First-principles data

We ran r²SCAN on orthorhombic Mn₃Ir₄Ga (Pmmm) (under biaxial strain of -2.4% in the (001) plane) and found that its density of states within about 0.2 eV of the Fermi level is 0.688 states/eV per atom, its spin polarisation near the Fermi level is 23.50 % and its largest spin moment on one atom is 3.386 μB.

We ran MACE-MPA-0 (machine-learned potential) on tetragonal TiNiGe (P4/nmm) and found that its volume is 14.2 Å³ per atom.